Calculated properties

With PBEsol, we obtain for CsBe4As3 (space group #123) a directional harmonic mean hole mass ⟨1/m_h*⟩⁻¹ of 0.245 m₀, a G_H of 36.64 GPa, an isotropic Young's modulus in the Voigt–Reuss–Hill (VRH) scheme of 88.16 GPa, an elastic stiffness coefficient c11 of 132.7 GPa and an elastic stiffness coefficient c12 of 7.51 GPa.
Calculations on FeAl (space group Pnma) with WC yield a net magnetization of 0.95 Bohr magnetons per atom.
With LDA, we obtain for MnFe3Al4 (space group #123) a calculated energy gap of 0.00 eV.
With r2SCAN, we obtain for Ti4AsSb2Bi (space group #10) a calculated energy gap of 0.00 eV.